Q: What does rev-vdW-DF2 give for Co(0001) with adsorbed HBr and no other surface species or termination layer (coverage 1.19 per nm², intact) (remark: at best metastable, as a reacted form is lower in r2SCAN+rVV10)?
A: The shortest bond length between an Br atom of the adsorbate and an Co atom of the surface is 2.62 angstrom.